Formula  System  Method  Remark  In 3d core-level binding energy shift relative to the In average in the defect-free film [eV]
underdense amorphous InGaZnO4 of density 4.75 g/cm³  In atom (neighbours O at 2.03, 2.04, 2.07 and 2.25 Å; nearest metal Ga at 3.25 Å), quenched structure 3, no defects  r2SCAN ΔSCF  not checked against measurements; a learned potential made the glass  0.40